* the gas-phase abstraction Sc(N(CH3)2)3 + OH → Sc(CH3NCH2)(N(CH3)2)2 + H2O: ωB97X-D3(BJ) molar reaction entropy ΔrS at T = 298 K and p = 1 bar 19.2 J/(mol K), zero-point vibrational energy contribution to the heat of reaction -0.6 kJ/mol
* Mo3Al [#223], free-standing (110) slab, 0.61 nm thick,, 7 atomic layers, Mo termination top and bottom, bulk-truncated d12(Mo–Al) = 0.87 Å: RPBE on rescaled r²SCAN geometries (remark: functionals differ widely on its moments) electronic density of states at the Fermi energy, N(EF) 1.32 states/(eV atom)
* gaseous InMe(nPr), name: methyl(propyl)indium: G0W0@ωB97X-D3(BJ)//ωB97X-D3(BJ) (remark: not checked against measurements) electron binding energy of occupied level 1, numbered downward from the highest with degenerate levels taken together 6.8 eV, electron binding energy of occupied level 2, numbered downward from the highest with degenerate levels taken together 8.5 eV, electron binding energy of occupied level 3, numbered downward from the highest with degenerate levels taken together 9.1 eV, electron binding energy of occupied level 4, numbered downward from the highest with degenerate levels taken together 11.8 eV, electron binding energy of occupied level 5, numbered downward from the highest with degenerate levels taken together 12.0 eV, electron binding energy of occupied level 6, numbered downward from the highest with degenerate levels taken together 12.1 eV
* gaseous Se(NH2)(NEt2), name: amido(diethylamido)selenium: binary-encounter-Bethe (BEB) theory on G0W0 levels//ωB97X-D3(BJ) (remark: not checked against measurements) electron-impact ionisation rate coefficient for Maxwellian electrons at kT = 2 eV 8.2e-16 m³/s, electron-impact ionisation rate coefficient for Maxwellian electrons at kT = 3 eV 5.6e-15 m³/s, electron-impact ionisation rate coefficient for Maxwellian electrons at kT = 5 eV 3.3e-14 m³/s, electron-impact ionisation rate coefficient for Maxwellian electrons at kT = 10 eV 1.6e-13 m³/s
* otherwise H-terminated Si(001)-2×1, gain peak (mostly the Ge-H stretch of GeH bonded to Ge and two Si) in the infrared difference spectrum (after less before, reacting groups only, field normal to the surface, 20 cm-1 line width) of the step Ge2H6(g) → Ge2H5* + H* (at the two atoms of one dimer (bare Ge and bare Ge)), A_cell = 2.4 nm²: r²SCAN+rVV10 (remark: not checked against measurements; the product may have lower forms) gain in integrated IR intensity per cell, taken as that of one line of matching height 18 km/mol
* the gas-phase ligand exchange BH(CH3)2 + BH3 → BH2CH3 + BH2CH3: ωB97M-V//ωB97X-D3(BJ) (remark: not checked against measurements) 298 K reaction enthalpy -0.6 kJ/mol, ΔG of reaction at 100 °C and 1 bar -7.5 kJ/mol, ΔG of reaction at 200 °C and 1 bar -9.5 kJ/mol, ΔG of reaction at 300 °C and 1 bar -11.7 kJ/mol, ΔG of reaction at 400 °C and 1 bar -13.8 kJ/mol
* O vacancy with added N near the interface of monoclinic HfO2(001) on amorphous SiO2, 0.8 Å inside the m-HfO2 layer, measured from interface 2: DFT-r2SCAN (remark: one site in one model; a lower state of another sort isn't counted; includes a wider rearrangement of the stack; not checked against measurements) nitrogen binding energy (positive when bound, relative to the free atom) for a charge-conserving reaction at q = +2 2.92 eV
* Ir_Co in CoSi(100) (Co/Si-terminated, site depth 3.0 Å): r²SCAN+rVV10 on rescaled rev-vdW-DF2 geometries (remark: the same calculation in rev-vdW-DF2 missed its lab check on pure metals; the slab may have a lower magnetic state; the clean slab may be magnetic) energy to replace one cobalt atom with iridium, using solid iridium and ferromagnetic solid cobalt as reservoirs 0.01 eV